DFT results

| Compound | Space group | System | Functional | Theoretical E_gap [eV] |
|---|---|---|---|---|
| InGaAl2O6 | Cm | +4.5% biaxial strain in the (100) plane, other dimensions held | HSE06@PBE | 3.84 |